Simulation summary

crystal	symmetry	case	method	remark	result
amorphous HfO2 on amorphous InGa3Zn2O8	-	O atom (bonded to 1 H at 0.97 Å, 1 Zn at 2.00 Å, 1 In at 2.13 Å and 1 Hf at 2.37 Å; bonded to the added H; 0.1 Å into the amorphous InGa3Zn2O8 from the interface) at a Ga vacancy with added 3 H (charge +3; spin moment 1 μB; 2.4 Å into the amorphous InGa3Zn2O8 from the interface) in a stack	HSE06 ΔSCF	atoms' shifts narrowly missed their lab check; one small model of the interface; the mean of any spin-split line; includes a wider rearrangement of the stack; an unsure alignment; atoms move off their sites	core-level O 1s binding-energy shift (relative to the same atom without the defect) 2.80 eV
a C vacancy with added H near the interface of nitrided SiO2 on the polar faces of 4H-SiC	-	3.8 Å into the 4H-SiC from interface 1, the Si face, (0001), of 4H-SiC against nitrided SiO2	HSE	one site in one model	net spin moment (charge state +1) 0.00 μB; length of the H atom's shortest bond, to Si (charge state +1) 1.452 Å; intrinsic atomic orbital (IAO) charge of the H atom (charge state +1) -0.17 e
α-cristobalite SiO2(101), θ(F) = 4.9 nm⁻²	-	ligand transfer F* + CH3OH → OCH3* + HF, which hands OCH3 to a top Si atom (originally bonded to 3 O and 1 F), 1.63 nm² cell	HSE06-D3(BJ)//r²SCAN+rVV10	r2SCAN+rVV10 missed its lab check on barriers	activation barrier (from the adsorbed state) 1.21 eV; transition-state energy (relative to the separated reactants) 0.85 eV; reverse barrier (from the adsorbed products) 0.90 eV; overall barrier (largest rise from any state to a later one, desorption included) 1.21 eV
TiO2	P42/mnm	rutile-type structure, in tension along [100], other stresses relaxed	r²SCAN	-	transverse strain (perpendicular to the load and to [010], at 1% tensile strain) -0.1 %
tetragonal BaTiO3	P4mm	interstitial Pt	HSE	the perfect host is probably unstable at 0 K; a lower state may be missing; spin-orbit coupling matters here, and is left out; less sure for a partly filled d or f shell; the host's gap is unsure; this method missed its lab check	transition level above valence band (+3/+2) 0.50 eV; transition level below conduction band (+3/+2) 2.85 eV
amorphous form of In2O3	-	O atom (bonded to 4 In; 3.42 Å from the defect) at an O vacancy with one H 3.8 Å away (charge -1; as H on metal; the missing O was bonded to 3 In; the metals nearest to the vacant site are In at 1.8 Å, In at 1.9 Å, In at 2.2 Å, In at 3.5 Å and In at 3.5 Å)	r²SCAN	not checked against measurements; a learned potential made the glass; it may ionize in a larger cell; metals trap two of the electrons, and in HSE06 such forms are almost never as stable as charge +1; without the cell's charged background, about 0.2 eV higher per unit of positive charge; with the core hole its sign may differ	initial-state O 1s binding-energy shift (relative to its element's mean in the defect-free film) 0.14 eV; initial-state O 1s binding-energy shift (relative to the same atom without the defect) -0.13 eV
β-Si3N4(0001) with 6.0 NH2 and 6.0 NH per nm²	-	etch step (*N)2(*NH)Si(OH) + HF(g) + H2O(g) → (*N)2SiF(OH)···*NH2 + H2O(g) (HF adding across the Si-N back bond (to *NH), with H2O as the proton's relay), 1.50 nm² cell	HSE06-D3(BJ)//r²SCAN+rVV10	r2SCAN+rVV10 missed its lab check on barriers; a proton is already shared or passed in the adsorbed state	activation barrier (from the adsorbed state) 1.36 eV
BN	F-43m	Zr atom occupying a B lattice site (Zr_B), neutral, 1 unpaired electron	HSE	from a small supercell, whose images affect the defect strongly; the force constants are rough	on-site force constant of Zr (softest direction) 31.6 eV/Å²; on-site force constant of Zr (intermediate direction) 33.2 eV/Å²; on-site force constant of Zr (stiffest direction) 46.3 eV/Å²
Mo	Im-3m	pair of substitutional tantalum (replacing molybdenum) and interstitial hydrogen atoms, 108-site supercell	r²SCAN	not checked against measurements	binding energy (of the most stable configuration found, positive if they attract) 0.050 eV
clean monoclinic HfO2(001) surface	-	C atom (in C3H9Si; bonded to 3 H and Si; one of 3 alike) of reacted SiMe3(NHSiMe3) (split into C3H10NSi (on Hf) and C3H9Si (on O)), coverage 0.95 per nm²	PBEsol ΔSCF on r²SCAN+rVV10 geometries	not checked against measurements; the surface is metastable, as it has a lower form; other products may be lower	core-level C 1s binding-energy shift (relative to C bonded to 3 H and Si in gaseous SiMe3(NHSiMe3)) -0.08 eV
(110)-oriented copper with 8.4 × 10¹⁴ chlorine atoms/cm² added to its bare surface	-	recoil ejection of CuCl from the surface, kick along the outward normal to the group CuCl as a whole with ligands that it shared with its neighbours, which has 7 Cu-Cu, 1 Cu-Cl and 2 Cl-Cu bonds to the surface and whose Cu lies 1.82 Å below the highest atom, 0.72 nm² cell at 0 K	r²SCAN	-	mean length of its Cu-Cu bonds to the surface (before the kick) 2.53 Å; length of its Cu-Cl bond to the surface (before the kick) 2.33 Å; mean length of its Cl-Cu bonds to the surface (before the kick) 2.56 Å; Cu-Cl bond length within the group (before the kick) 2.32 Å; total Bader charge of the group (before the kick) -0.21 e; Bader charge of the kicked Cu (before the kick) 0.30 e
Si(111) with a monolayer of H (one on each outermost Si atom)	-	etch step (*Si)3Si(OCH3) + H2O(g) → (*Si)2Si(OCH3)(OH) + *SiH (H2O breaking the Si-Si back bond), 1.15 nm² cell	transition-state theory on RPBE//r²SCAN+rVV10	r2SCAN+rVV10 missed its lab check on barriers	log10 of the rate of crossing the barrier in s⁻¹ (from the gas at 1 Torr, per free site, 25 °C) -32.4; log10 of the rate of crossing the barrier in s⁻¹ (from the gas at 1 Torr, per free site, 250 °C) -17.4; log10 of the rate of crossing the barrier in s⁻¹ (from the gas at 1 Torr, per free site, 600 °C) -9.3
F adatom on Ir(110)	-	-	RPBE	not checked against measurements	adsorption energy from the free atom (negative if bound) -3.690 eV
initially unpassivated tantalum (110) surface with oxygen adsorbed to an areal density of 19.6 atoms/nm²	-	reaction H2O(g) → O(surface) + H2(g), 0.92 nm² cell	rev-vdW-DF2//r²SCAN+rVV10	r2SCAN+rVV10 missed its lab check; a rebuilt layer, which a real surface needn't reach	mean reaction energy (from zero up to this coverage) -2.19 eV
Sn at the Σ9 (114)[1-10] symmetric tilt grain boundary in fcc Rh	-	0.82 solute atoms per nm²	GGA-PBEsol	the same calculation in r2SCAN missed its lab check	segregation energy from its most stable site in bulk Rh (negative if bound) (most stable site) -0.70 eV
wurtzite GaN	P63mc	N-As pair (N_i–As_N), net spin 1 μB at charge +2 and 0 μB at charge +1	HISS	it has rearranged away from the named sites; one charge is never the lowest (negative U); the pair isn't bound at some charges; from an extrapolated curve; such barriers missed their lab check, and real ones can be far lower	classical capture barrier from the configuration-coordinate curves (hole capture at charge +1) 0.28 eV